First-principles data

Compound; System; Theory; Remark; ΔE_B(B 1s) relative to the perfect crystal [eV]
cubic BN; nearest-neighbor C(N)–V(N) pair, charge 0, atom: B with 1 C at 1.51 Å and 2 N at 1.52 Å, 1.5 Å from the defect; PBEsol ΔSCF on r2SCAN geometries; such values missed their lab check, which had only other elements; -1.32